{"compound": "the reaction Mo(N(CH3)2)4* → Mo(N(CH3)2)3* + N(CH3)2* on Si-terminated Mo5Si3(110)", "method": "RPBE//rev-vdW-DF2", "remark": "the barrier may be far too high, as the top wasn't joined to the reactant; no saddle, as the path falls straight to the products", "barrier along the proposed path, relative to the adsorbed reactant [eV]": 0.44, "highest energy on the proposed pathway, relative to the vapour-phase reactant [eV]": 0.45}
{"compound": "reaction Pt(CH2CHCH2)2* → Pt(CH2CHCH2)* + CH2CHCH2* on Si-terminated PtSi(011) (axes b < a < c) precovered with 3.8 CH2CHCH2 per nm²", "system": "1.58 nm² of surface per periodic cell", "method": "rev-vdW-DF2", "remark": "this method missed its lab check on clean surfaces' barriers; the layer rearranges into a higher form than its reference, and a lower one may exist; no saddle, and the path may rise further", "barrier along the proposed path, relative to the adsorbed reactant [eV]": 0.44}
{"compound": "the reaction Co(CH2CHCH)* → Co* + CH2CHCH* on Co/Si-terminated CoSi2(110)", "method": "optB88-vdW//rev-vdW-DF2", "remark": "the same calculation in rev-vdW-DF2 missed its lab check; the barrier may be far too high, as the top wasn't joined to the reactant; no saddle, as the path falls straight to the products", "barrier along the proposed path, relative to the adsorbed reactant [eV]": 0.38}
{"compound": "reaction Ru(PhEt)(chd)* → Ru(PhEt)* + chd* on Ru(10-15) precovered with 11.8 H per nm²", "system": "1.69 nm² cell, PhEt: ethylbenzene, chd: 1,3-cyclohexadiene", "method": "optB88-vdW//rev-vdW-DF2", "remark": "the same calculation in rev-vdW-DF2 missed its lab check on clean surfaces' barriers; an adsorbate's ring lies on the surface, and has nearly left its metal; the barrier may be far too high, as the top wasn't joined to the reactant; no saddle, as the path falls straight to the products", "barrier along the proposed path, relative to the adsorbed reactant [eV]": 0.65}
{"compound": "reaction Al(C2H5)2(dmap)* → Al(C2H5)2* + dmap* on Al/Cu-terminated η2-CuAl(001) (axes b < c < a)", "system": "dmap: 1-dimethylamino-2-propoxide", "method": "RPBE//rev-vdW-DF2", "remark": "no saddle was found on the path", "barrier along the proposed path, relative to the adsorbed reactant [eV]": 0.71, "highest energy on the proposed pathway, relative to the vapour-phase reactant [eV]": 0.42}
{"compound": "Si2Cl6* dissociation to 2 SiCl3* on Mo3Si(110) (Si-terminated) with a preadsorbed N(CH3)2 coverage of 3.0 nm⁻²", "system": "1.35 nm² of surface per periodic cell", "method": "RPBE//rev-vdW-DF2", "remark": "the layer rearranges into a higher form than its reference, and a lower one may exist; no saddle was found on the path; the reactant is unbound in this method, so this means little", "barrier along the proposed path, relative to the adsorbed reactant [eV]": 3.22}
{"compound": "the reaction SiH2I2* → SiH2I* + I* on Ni/Si-terminated NiSi(111) precovered with 1.9 acac per nm²", "system": "1.54 nm² cell, acac: acetylacetonate", "method": "rev-vdW-DF2", "remark": "this method missed its lab check on clean surfaces' barriers; no saddle was found on the path", "barrier along the proposed path, relative to the adsorbed reactant [eV]": 0.13, "proposed-path E_max relative to infinitely separated product adsorbates [eV]": 1.43}
{"compound": "*MoOF4 → *MoF4 + *O on Mo(110) predosed with fluorine to 10.7 atoms nm⁻²", "system": "1.12 nm² of surface per periodic cell", "method": "RPBE//rev-vdW-DF2", "remark": "the layer rearranges into a higher form than its reference, and a lower one may exist; an adsorbed state may be short-lived; the layer has a lower arrangement that the search missed; the barrier may be far too high, as the top wasn't joined to the reactant; no saddle, as the path falls straight to the products", "barrier along the proposed path, relative to the adsorbed reactant [eV]": 0.52}
{"compound": "the reaction Al(CH3CH(CH2)CH3)2(Cp)* → Al(CH3CH(CH2)CH3)2* + (Cp)* on Al/Rh-terminated RhAl(110)", "method": "rev-vdW-DF2", "remark": "this method missed its lab check; an adsorbate's ring lies on the surface, and has nearly left its metal; no saddle was found on the path", "barrier along the proposed path, relative to the adsorbed reactant [eV]": 0.00}
{"compound": "AlI3* → AlI2* + I* over Al-terminated Al3Ta(110) in the presence of 3.6 N(CH3)2 per nm²", "system": "1.4 nm² of surface per periodic cell", "method": "optB88-vdW//rev-vdW-DF2", "remark": "the same calculation in rev-vdW-DF2 missed its lab check on clean surfaces' barriers; the layer rearranges into a higher form than its reference, and a lower one may exist; it may split as it lands; no saddle, and the path may rise further", "barrier along the proposed path, relative to the adsorbed reactant [eV]": 0.88}
{"compound": "Si3H8* → SiH3SiH2SiH2* + H* on I-precovered, Si-terminated NbSi2(10-12) (5.2 I/nm²)", "system": "1.53 nm² of surface per periodic cell", "method": "rev-vdW-DF2", "remark": "this method missed its lab check on clean surfaces' barriers; an adsorbed state may be short-lived; the surface itself rearranges; the layer rearranges into a higher form than its reference, and a lower one may exist; no saddle, as the path falls straight to the products", "barrier along the proposed path, relative to the adsorbed reactant [eV]": 0.09}
{"compound": "the reaction Hf(NH3)Br4* → HfBr4* + NH3* on Hf/N-terminated HfN(100)", "method": "r²SCAN+rVV10//rev-vdW-DF2", "remark": "the same calculation in rev-vdW-DF2 missed its lab check; a stray imaginary mode, so a lower structure may lie near; no saddle was found on the path", "barrier along the proposed path, relative to the adsorbed reactant [eV]": 1.15}
{"compound": "SiHCH3* → SiCH3* + H* on the Mo/Si-terminated (110) surface of tetragonal MoSi2", "method": "r²SCAN+rVV10//rev-vdW-DF2", "remark": "the same calculation in rev-vdW-DF2 missed its lab check; no saddle was found on the path; the top lies below the separated reactants or products", "barrier along the proposed path, relative to the adsorbed reactant [eV]": 0.08}
{"compound": "reaction Al(C2H5)(dmap)* → Al(dmap)* + C2H5* on Al-terminated NiAl(100)", "system": "dmap: 1-dimethylamino-2-propoxide", "method": "RPBE//rev-vdW-DF2", "remark": "the barrier may be far too high, as the path may not begin at the reactant's lowest pose; no saddle, as the path falls straight to the products", "barrier along the proposed path, relative to the adsorbed reactant [eV]": 0.28}
{"compound": "surface reaction Ti(cyclo[CCHCHCHCHCH])(ads) → Ti(ads) + cyclo[CCHCHCHCHCH](ads) on Ti5Si3(0001) (Si/Ti termination)", "method": "rev-vdW-DF2", "remark": "this method missed its lab check; the program warned about an electronic state; no saddle, and the path may rise further", "barrier along the proposed path, relative to the adsorbed reactant [eV]": 1.04}
{"compound": "the reaction AlHF2* → AlHF* + F* on Pt(111)", "method": "r²SCAN+rVV10//rev-vdW-DF2", "remark": "the same calculation in rev-vdW-DF2 missed its lab check; no saddle was found on the path", "barrier along the proposed path, relative to the adsorbed reactant [eV]": 1.24, "highest energy on the proposed pathway, relative to the vapour-phase reactant [eV]": -0.02}